Computed values

| crystal | space group | system | theory | remark | highest spin magnetic moment among all atomic sites [Bohr magnetons] |
|---|---|---|---|---|---|
| As2CrMn | - | (010) thin film, slab thickness of about 12 Å, indexed in the ordered cell, Cr atoms nearest the surface replaced with Mo | PBEsol | doubtful | 1.909 |
| Al6As5P | No. 156 | neutral Al-site vacancy (VAl) (site 6 of 6), cell size N_atoms = 48 | PBEsol | - | 0.207 |
| PbTiO3 | Pmm2 | N substituting for O (site 1 of 3), under +0.75% of biaxial strain in the (100) plane, 1 in 18 | PBEsol | doubtful | 0.385 |
| CoOSZn(11-20) surface | No. 156 | 6.9 Å thick film | PBEsol | - | 2.259 |